compound & symmetry & case & method & result \\
\hline
monoclinic ordered Sn$_{0.25}$Ge$_{0.375}$Si$_{0.375}$ & Cm & - & GGA-PBEsol & formation energy 0.10 eV/atom \\
tetragonal ZnNiPCl & I-4m2 & - & MACE-MPA-0 (machine-learned potential) & volume 17.1 Å³/atom \\
Bi4AsO4Br & C2/m & at 0.5 GPa & GGA-PBEsol & volume 19.4 Å³/atom \\
Sc2Sn2O7 & Fd-3m & - & HSE & calculated smallest direct gap 4.440 eV \\
hexagonal tin carbide (SnC) & P6$_3$mc & - & r²SCAN & calculated band gap 1.14 eV \\
monoclinic Mg$_2$SnGeN$_4$ & Pc & under biaxial strain of +2% in the (001) plane, other dimensions fixed & GGA-PBE & calculated band gap 1.74 eV \\
orthorhombic calcium lead fluoride (Ca$_3$PbF$_8$) & Cmmm & +3% biaxial strain parallel to (001) & PBE+D3(BJ) & calculated smallest direct gap 4.942 eV \\
Pb2Zn2SeSTe2 & P3m1 & - & PET-OMAD-S (machine-learned potential) & volume 32.1 Å³/atom \\
monoclinic indium gallium antimonide (In$_2$GaSb$_3$) & Pm & +3% strain along the [001] axis, no transverse cell relaxation & PET-OMat-S (machine-learned potential) & energy relative to the unstrained cell 6.869 meV/atom; uniaxial stress, positive in tension 2.106 GPa \\
hexagonal Ni$_2$Sn intermetallic & P6$_3$/mmc & at p = 10 GPa & GGA-PBEsol & density of states within about 0.2 eV of the Fermi level 0.571 states/eV per atom \\
trigonal thallium indium phosphide (TlIn$_2$P$_3$) & P3m1 & - & r²SCAN & calculated smallest direct gap 0.314 eV \\
orthorhombic In$_2$NP & Pmn2$_1$ & - & GGA-PBEsol & formation energy 0.01 eV/atom \\